Computed values

trigonal ScGa<sub>3</sub>O<sub>6</sub> in P-3m1, #164
functional: MACE-MPA-0 (machine-learned potential)
arithmetic mean of the Voigt and Reuss shear moduli: 75.52 GPa
modulus of elasticity (Hill average): 197.9 GPa
stiffness matrix element C11: 275.2 GPa
stiffness matrix element C12: 160.4 GPa
stiffness matrix element C13: 110.2 GPa
stiffness matrix element C33: 258.7 GPa

tetragonal IrCuAl<sub>2</sub> in P4/mmm, #123
functional: SevenNet-0 (machine-learned potential)
arithmetic mean of the Voigt and Reuss shear moduli: 20.59 GPa
modulus of elasticity (Hill average): 59.55 GPa
stiffness matrix element C11: 242.1 GPa
stiffness matrix element C12: 147.2 GPa
stiffness matrix element C13: 169.5 GPa
stiffness matrix element C33: 204.1 GPa

orthorhombic TiNbO<sub>4</sub> in Pmn2<sub>1</sub>, #31
functional: PET-OMat-S (machine-learned potential)
arithmetic mean of the Voigt and Reuss shear moduli: 94.74 GPa
modulus of elasticity (Hill average): 246.5 GPa
Poisson's ratio (Voigt–Reuss–Hill average): 0.301
polycrystalline longitudinal elastic wave velocity v<sub>l</sub>: 8.213 km/s
speed of sound (shear waves, polycrystal): 4.385 km/s
Debye temperature from elastic constants: 646.0 K

cubic NiW<sub>3</sub> in Fm-3m, #225
functional: EAM (force field)
arithmetic mean of the Voigt and Reuss shear moduli: 116.9 GPa
modulus of elasticity (Hill average): 301.3 GPa
stiffness matrix element C11: 368.9 GPa
stiffness matrix element C12: 171.7 GPa
stiffness matrix element C44: 131.0 GPa
Poisson's ratio (Voigt–Reuss–Hill average): 0.288

Ni5Se8 in C2/m
functional: PET-OMat-S (machine-learned potential)
arithmetic mean of the Voigt and Reuss shear moduli: 32.73 GPa
modulus of elasticity (Hill average): 84.30 GPa

orthorhombic MnFeCo<sub>2</sub>Ni<sub>4</sub> in Pmm2, #25
functional: MACE-MPA-0 (machine-learned potential)
arithmetic mean of the Voigt and Reuss shear moduli: 91.30 GPa
modulus of elasticity (Hill average): 234.0 GPa
Poisson's ratio (Voigt–Reuss–Hill average): 0.282
polycrystalline longitudinal elastic wave velocity v<sub>l</sub>: 5.937 km/s
speed of sound (shear waves, polycrystal): 3.274 km/s
Debye temperature from elastic constants: 484.1 K

LaSe in Fm-3m, on the lattice of LaTe
functional: PET-MAD-S 1.6 (machine-learned potential)
arithmetic mean of the Voigt and Reuss shear moduli: 10.64 GPa
modulus of elasticity (Hill average): 28.89 GPa
stiffness matrix element C11: 61.99 GPa
stiffness matrix element C12: 19.87 GPa
stiffness matrix element C44: 6.48 GPa
Poisson's ratio (Voigt–Reuss–Hill average): 0.358

orthorhombic In<sub>7</sub>NP<sub>6</sub> in Imm2, #44
functional: PET-MAD-S 1.6+D3(BJ) (machine-learned potential)
arithmetic mean of the Voigt and Reuss shear moduli: 33.26 GPa
modulus of elasticity (Hill average): 86.60 GPa